r2SCAN meta-GGA run on Hg₂MgSSe₂ (space group Cmc2₁) (remark: without LO-TO splitting) finished: highest zone-center phonon frequency = 354 cm⁻¹
rigid-ion Morse (force field) run on AlO₆ScZn₃ (space group R3m) (remark: without LO-TO splitting) finished: highest zone-center phonon frequency = 788 cm⁻¹
DFT (PBEsol) run on CoSiV (space group F-43m) (remark: without LO-TO splitting) finished: highest zone-center phonon frequency = 374 cm⁻¹
DFT (PBEsol) run on ordered LaCoZn₀.₅Cd₀.₅ (space group P-3m1) (remark: without LO-TO splitting) finished: highest zone-center phonon frequency = 220 cm⁻¹
PET-MAD-S 1.6 (machine-learned potential) run on Ag₃Cu₅ (space group Cm) (remark: without LO-TO splitting) finished: highest zone-center phonon frequency = 235 cm⁻¹
SevenNet-0 (machine-learned potential) run on AlBa₆BiSb (space group P-6) (remark: doubtful: it relaxed to a cell whose proportions differ from the given one's by over 8%; without LO-TO splitting) finished: highest zone-center phonon frequency = 139 cm⁻¹
Stillinger-Weber (force field) run on ordered Hg₀.₅Zn₀.₅Se₀.₅Te₀.₅ (space group P-4m2) (remark: without LO-TO splitting) finished: highest zone-center phonon frequency = 299 cm⁻¹
DFT (PBEsol) run on PbGe2Si5 (space group Pmm2) (remark: without LO-TO splitting) finished: highest zone-center phonon frequency = 457 cm⁻¹
PET-MAD-S 1.6 (machine-learned potential) run on AuCdKTe₂ (space group P2/c) (remark: without LO-TO splitting) finished: highest zone-center phonon frequency = 191 cm⁻¹
MACE-MPA-0 (machine-learned potential) run on Pb₃SnTe₅Zn (space group R3m) (remark: without LO-TO splitting) finished: highest zone-center phonon frequency = 138 cm⁻¹
PET-MAD-S 1.6 (machine-learned potential) run on InSTl (space group C2/m) (remark: without LO-TO splitting) finished: highest zone-center phonon frequency = 205 cm⁻¹
MACE-MPA-0 (machine-learned potential) run on Cr₁₁Si₅ (space group Pm-3m) (remark: without LO-TO splitting) finished: highest zone-center phonon frequency = 359 cm⁻¹